We ran r²SCAN+rVV10 on the etch step (*Ge)(*GeH)(*Si)Si(OH) + HF(g) + H2O(g) → (*Ge)(*GeH)(*Si)SiF + H2O(g) + H2O(g) (HF replacing OH, with H2O as the proton's relay) on Si0.5Ge0.5(100), with OH on each dimer's Si and H on its Ge, on alternate sides of the row (at the Si that starts bonded to O at 1.66, Si at 2.36, Ge at 2.40 and Ge at 2.47 Å, whose 1.66 Å bond breaks, 1.22 nm² cell) (remark: this method missed its lab check on barriers; one random arrangement of the alloy; the saddle covers only part of the step) and found that its reaction barrier measured from the adsorbed initial state is 0.47 eV, its transition-state energy relative to the separated reactants is -0.87 eV, its backward activation energy E_a,b (adsorbed products as reference) is 0.38 eV and its ΔE_overall (maximum of later-state minus earlier-state energy, incl. desorption) is 0.94 eV.
We ran ωB97M-V/SMD//B3LYP-D4 with no outer waters on the uncharged aqueous species [Zn(C3H2O4)(H2O)4] (octahedral, singlet, ligand bound by 2 carboxyl O; ligand, in any protonation state: malonate) and found that its Wiberg bond order between zinc and the coordinated carboxyl oxygen is 0.14, its minimum Zn–water Wiberg bond order is 0.09 and its maximum Zn–OH₂ Wiberg bond index is 0.10.
When the gas-phase ion-pair formation e⁻ + HfCp(NH2)3 → HfCp(NH2)2⁺ + NH2⁻ + e⁻ is calculated with PBE0-D3(BJ)//ωB97X-D3(BJ) (remark: not checked against measurements), the 0 K thermochemical limit for the reaction is 9.20 eV.
We ran r²SCAN on r²SCAN+rVV10 geometries on a free-standing (010) slab of antipolar orthorhombic (Pbca) HfO2 with 6 cation layers (indices for (a, b, c) = (10.0, 5.2, 5.0) Å, 2 H2O(ads) per 50 Å² on each side) (remark: not checked against measurements; sensitive to the arrangement of H) and found that its absolute electrostatic potential energy difference between the vacuum regions on either side of the slab is 0.01 eV.
We ran LAK on r²SCAN geometries on an In atom (bonded to 6 O; to 5 O without the defect; 3.39 Å from the defect) at interstitial H (charge +1; as a hydroxyl; nearest metals Ga at 2.4 Å, Zn at 2.5 Å, Zn at 2.7 Å, Zn at 2.8 Å and Ga at 2.9 Å) in amorphous InGaZnO4 (remark: such values missed their lab check, which had only other elements; a learned potential made the glass; includes a lasting rearrangement of the glass) and found that its ¹¹⁵In NMR quadrupolar coupling parameter C_Q is 256 MHz.
When gaseous WF3Cl (name: chlorotrifluorotungsten) is calculated with ωB97X-D3(BJ) (remark: a ground state's spin is unsure), the shortest center-to-ligand W-F distance is 1.831 Å, the longest W–F distance from the central atom to a ligand is 1.843 Å, the W–Cl interatomic distance is 2.231 Å, the narrowest Cl–W–F angle is 94 deg, the ∠(Cl–W–F)_max is 153 deg and the smallest fluorine–tungsten–fluorine angle is 91 deg.
When Rh(111) with adsorbed NHN is calculated with rev-vdW-DF2, the net adsorbate charge (Bader partitioning of the electron density) is -0.29 e, the work function change upon adsorption at one adsorbate per 1.01 nm² is -0.45 eV and the largest harmonic frequency of the adsorbed species is 3242 cm-1.
We ran rev-vdW-DF2 on the band of the torsion of OH bonded to Si (2 modes per cell) at the reacting site before the step Hf-O-H* + SiCl4 → Hf-O-SiCl3* + HCl (earlier: HfCl4 binds at O-H and loses Cl as HCl, then H2O replaces the grafted group's Cl with OH, releasing HCl (three times)) on alpha-cristobalite SiO2 (101) surface carrying 4.9 × 10¹⁴ single silanols/cm² (1.6 nm² supercell) (remark: such values missed their lab check in r2SCAN+rVV10) and found that its harmonic vibrational frequency (intensity-weighted average) is 807 cm-1.
We ran transition-state theory on HSE06-D3(BJ)//r²SCAN+rVV10 with a ωB97M-V cluster correction on the reaction PH2C(CH3)3(g) → PHC(CH3)3* + H* (dissociative adsorption) at two bonded surface atoms (bare Si and bare Si) on otherwise H-terminated Si(110) (surface cell area 1.25 nm²) (remark: r2SCAN+rVV10 missed its lab check on barriers) and found that its log k (base 10, s⁻¹) referenced to the adsorbed state, T = 400 °C is 5.6, its log k (base 10, s⁻¹) referenced to the adsorbed state, T = 600 °C is 7.3, its log k (base 10, s⁻¹) referenced to the adsorbed state, T = 800 °C is 8.4 and its log k (base 10, s⁻¹) referenced to the adsorbed state, T = 1000 °C is 9.2.
We ran PBEsol on HSE06 geometries on a C dangling bond (backed by three Si) (charge 0; spin moment 1 μB; 0.9 Å into the 4H-SiC from the interface; nearest its centre are C at 0.0 Å, Si at 1.9 Å and Si at 1.9 Å) in a stack of SiO2 on 4H-SiC(11-20) (remark: atoms' shifts narrowly missed their lab check; one small model of the interface) and found that its defect-induced ΔE_B(C 1s) (initial state, averaged over 3 atoms 3.1 Å from the defect center) is 0.00 eV, its C 1s ΔBE due to the defect (initial state, single atom, r = 3.2 Å from the defect centre) is -0.01 eV, its O 1s ΔBE due to the defect (initial state, single atom, r = 3.2 Å from the defect centre) is -0.05 eV, its Si 2p ΔBE due to the defect (initial state, single atom, r = 3.2 Å from the defect centre) is -0.02 eV and its Si 2p ΔBE due to the defect (initial state, single atom, r = 3.3 Å from the defect centre) is -0.03 eV.
We ran LAK on oxygen vacancy defect in a monoclinic-phase HfO2(010) capacitor with top and bottom TiN(001) electrodes and 7.5 more oxygen atoms per nm² (in monoclinic HfO2, 10.0 Å from the outermost electrode layer at interface 1, site with 3 Hf nearest neighbours, areal density 9.4×10¹³ cm⁻²) (remark: one site in one model; not checked against measurements) and found that its E^f at E_F of the metal electrode, vs. O2 molecules is 6.25 eV, its energy of O uptake by the electrode from this site onto an interior N site, the N relocating towards or into the interface (negative when downhill) is 5.68 eV, its ΔE(O at this site + existing V_N in electrode → O on the N site), negative if downhill is 1.07 eV and its energy to move O from this site to the nearer interface (negative if favorable) is 4.00 eV.
When the step MoF5* + B* → MoF4* + BF* on Mo(110) with a preadsorbed B coverage of 23.2 nm⁻² (1.12 nm² surface supercell) is calculated with rev-vdW-DF2 (remark: this method missed its lab check on clean surfaces' barriers; the barrier may be too high, as the path starts above the reactants' lowest state; only an estimate, as no saddle converged), the transition-state destabilisation relative to the clean surface, both energies referenced to the gas (positive = less stable) is 1.18 eV.